HISS run on GaN, H–Fe complex (H_i–Fe_Ga), total magnetic moment 5 μB for q = +1 and 4 μB for q = 0, metastable configuration at q = +1 (remark: the carrier changes its orbital on the way; one vibration describes it poorly; such barriers missed their lab check, and real ones can be far lower) finished: ΔEb for e⁻ capture (Marcus), initial charge state +1 = 0.88 eV, classical barrier for hole capture at charge state 0 (configuration-coordinate diagram) = 0.27 eV, Marcus barrier height for hole trapping at the defect with charge 0 = 0.00 eV
HISS run on InGaZnO4 (P2/m), Al on Zn's site next to a vacancy of In, with its cations ordered, on the In site with 6 O neighbours at a mean 2.19 Å, net spin 1 μB at charge +1 and 2 μB at charge 0, in a metastable form at charge +1 (remark: the same atoms are lower as another defect; may be a broken-symmetry spin state; one charge is never the lowest (negative U); the spin is unsure; the carrier's state changes on the way, so the curve is extrapolated; such barriers missed their lab check, and real ones can be far lower) finished: ΔEb for e⁻ capture (Marcus), initial charge state +1 = 0.33 eV
HSE06 hybrid DFT run on 4H-SiC (P63mc), Mg on Si's site next to interstitial H, on the quasi-cubic site of Si, net spin 1 μB at charge 0 and 0 μB at charge -1 (remark: such barriers missed their lab check, and real ones can be far lower) finished: Marcus barrier height for hole trapping at the defect with charge -1 = 0.08 eV